Calculated properties

We ran PBE+D3(BJ) on WMo3S6Se2 (Pm) and found that its a-axis length is 5.504 Å, its b-axis lattice constant is 3.182 Å, its length of lattice vector c is 12.27 Å and its conventional unit-cell parameter β is 90.03 degrees.
When N on the O site (NO) (site 3 of 3) in Ge3SiO8 (Cmmm) (1 out of 16) is calculated with r2SCAN (remark: doubtful), the highest spin magnetic moment among all atomic sites is 0.619 Bohr magnetons.
We ran PBEsol on a (110) slab of ScVSi4 (F222) (8.3 Å thick) and found that its DOS within ~0.2 eV of E_F is 0.659 states/eV per atom.
When the (001) surface of rock-salt NaCl (Fm-3m) (5.6 Å film) is calculated with LDA, the electron affinity is 1.38 eV. Experimentally, NaCl (rock salt, Fm-3m) has an electron affinity of 0.5 eV (single crystal, from lowering of Na work function at Na colloids in NaCl, photoconductivity versus photoemission threshold).
When a sheet of Sb2Se2Te (R3m) (2 layers) is calculated with LDA, the computed energy band gap is 0.35 eV.
We ran rev-vdW-DF2 on a nanosheet of ScSnSbTe4 (R3m) (1-layer slab) and found that its mean nearest-neighbour distance is 3.002 Å, its z_max − z_min of the atomic positions is 10.89 Å and its a-axis length is 4.284 Å.
We ran MACE-MPA-0 (machine-learned potential) on ZrMoIr2Si2 (Pmc21) and found that its bulk elastic modulus is 238 GPa.
We ran LDA on neutral interstitial Ti (Ti(i)) in Ti4ZnSnN2 (P-6m2) (supercell size: 32 atoms, reference: pure elements) and found that its defect formation energy is 0.80 eV.
When a (11-20) slab of AlB2-type ZrB2 (6.3 Å thick) is calculated with LDA, the mean nearest-neighbour distance is 1.973 Å, the film thickness (nucleus to nucleus) is 4.861 Å and the minimum atomic pair distance r_min is 1.715 Å.
When Al on the Zn site (AlZn) in BeZnO2 (P3m1) (1 out of 9) is calculated with PBEsol (remark: doubtful: it includes the strain energy of another functional's geometry), the substitution energy is -1.90 eV.
When a (100) slab of rutile HfO2 (P42/mnm) (12.0 Å thick) is calculated with PBEsol, the computed minimum direct energy gap is 4.047 eV. In experiments on bulk HfO2 (phase not stated), the smallest direct gap is 5.9 eV.
We ran HSE06+D3(BJ) on K2SeS2 (Cmc21) and found that its computed energy band gap is 1.87 eV.